DFT results

compound; space group; case; theory; r2SCAN molecular adsorption energy of H2 [eV]
La4Sb3Te; I4/mmm; (100) slab; DFT (r2SCAN); -0.13